Computed values

At the RPBE level, Ni-site Al (AlNi) in rhombohedral PdNi (No. 166) (25% Al) (remark: doubtful) shows a density of states within about 0.4 eV of the Fermi level of 1.149 states/eV per atom and a spin polarisation near the Fermi level of -45.47 %.

At the PBE level, Pb substituting for In (site 4 of 4) in Pd2In2Bi (P3m1) (25% Pb) shows a density of states within about 0.4 eV of the Fermi level of 0.458 states/eV per atom.